Computed values

WSeTe, Sb_W in a sheet, 1 in every 12 substituted / PBEsol / cell parameter a: 3.447 Å / geometric thickness (center to center of the outermost atoms): 3.551 Å / ⟨dNN⟩ (dopant site, 6-fold coordination): 2.823 Å / areal strain based on area per atom: 3.881 %